Calculated properties

[DFT (r2SCAN)] ThHf(CN2)N2 (P3m1, no. 156): magnetic moment = 0.00 μB/atom
[r²SCAN, from the optical spectrum] BaAu2Ga2 (I4/mmm): plasma energy of the free electrons = 5.40 eV
[DFT (r2SCAN)] Pd2CuZn (P4/mmm, no. 123): theoretical band gap = 0.00 eV
[DFT (PBE)] SrOs2Si2 (I4/mmm, no. 139): formation energy = -0.45 eV/atom